First-principles data

r2SCAN meta-GGA run on Pd21Sn2P6 in Fm-3m finished: Pd–P nearest-neighbor distance = 2.34 Å, smallest palladium–palladium separation d_min = 2.65 Å, Pd–Sn nearest-neighbor distance = 2.76 Å
r2SCAN meta-GGA run on Cs2LiAsO4 in Cmc21 finished: As–O nearest-neighbor distance = 1.69 Å, Li–O nearest-neighbor distance = 1.92 Å, Cs–O nearest-neighbor distance = 3.05 Å
r2SCAN meta-GGA run on FrNp3O9 in P2/m finished: Np–O nearest-neighbor distance = 1.91 Å, Fr–O nearest-neighbor distance = 3.54 Å
r2SCAN meta-GGA run on TiV2B6 in P6/mmm finished: smallest boron–boron separation d_min = 1.71 Å, V–B nearest-neighbor distance = 2.31 Å, Ti–B nearest-neighbor distance = 2.32 Å
r2SCAN meta-GGA run on CsCrOsO6 in P312 finished: Os–O nearest-neighbor distance = 1.86 Å, Cr–O nearest-neighbor distance = 1.92 Å, Cs–O nearest-neighbor distance = 3.04 Å
r2SCAN meta-GGA run on MgTi2CoIr2Ga2 in P-4m2 finished: Ti–Co nearest-neighbor distance = 2.60 Å, Ti–Ir nearest-neighbor distance = 2.60 Å, Co–Ga nearest-neighbor distance = 2.62 Å, Ir–Ga nearest-neighbor distance = 2.62 Å, Mg–Ga nearest-neighbor distance = 2.68 Å
r2SCAN meta-GGA run on Ca4PS2Br in P2/m finished: Ca–S nearest-neighbor distance = 2.79 Å, Ca–P nearest-neighbor distance = 2.84 Å, Ca–Br nearest-neighbor distance = 2.98 Å
r2SCAN meta-GGA run on FeCo3Ga2 in P4/mmm finished: Fe–Co nearest-neighbor distance = 2.45 Å, Co–Ga nearest-neighbor distance = 2.48 Å